formula  space group  system  functional  N(E) within ~0.2 eV of E_F [states/eV per atom]
Hf2In5  P4/mbm  (100) surface, 10.2 Å film  r²SCAN+SOC  0.655